{"compound": "Sr2ZrRuO6", "space_group": "I4/m", "system": "+2.4% uniaxial strain along [001], other dimensions held", "method": "GGA-PBEsol", "avg. NN distance rNN [Å]": 2.126, "smallest first-neighbour distance of zirconium [Å]": 2.066, "largest Zr–ligand distance in the first coordination shell [Å]": 2.114}
{"compound": "rhombohedral CaSc2HfO6", "space_group": "R32", "method": "vdW-DF-cx", "harmonic average of the effective mass of holes over crystal directions [m0]": 0.785}